| Formula | Case | Theory | Remark | Gibbs energy of the fourth transition state relative to the separated reactants (Si-O breaks, 25 °C) [kJ/mol] | Gibbs energy of the product complex relative to the separated reactants (25 °C) [kJ/mol] |
|---|---|---|---|---|---|
| H₃PO₄-promoted Si–O bond cleavage by water in the aluminum silicate cluster Si(OH)₃-OAl(OH)₂(H₂O) in aqueous solution | explicit solvation by 3 further H2O, 1 mol dm⁻³ etchant, by an associative mechanism | PBE0-D3(BJ)/SMD//B3LYP-D4 | this method missed its lab check; includes the metal's uptake of water; the metal may hold too few waters; forms with a further bridge, which can be much lower, were left out | 48.8 | 5.6 |